Calculated properties

Compound  Symmetry  System  Method  Remark  Voronoi spin population of the atom [electrons]
diamond cubic Si  Fd-3m  Sb on Si's site next to a vacancy of Si, charge 0, spin 1/2, about Cs symmetry, nucleus: Si with 4 Si at 2.34 to 2.38 Å, 5.92 Å from the atom with the most spin, mean of 2 alike  r2SCAN on HSE06 geometries  the ground state is unsure  0.020
3C-SiC  F-43m  vacancy of C next to a vacancy of C, 3C polytype, charge +1, spin 1/2, about Cs symmetry, nucleus: Si with 4 C at 1.88 to 1.90 Å, 3.06 Å from the atom with the most spin, mean of 2 alike  DD-PBE0 on HSE06 geometries  -  0.008